At the SevenNet-0+D3(BJ) (machine-learned potential) level, antifluorite Mg₂C (+3% equibiaxial strain in (001)) (remark: without LO-TO splitting) shows a highest zone-center phonon frequency of 478 cm⁻¹.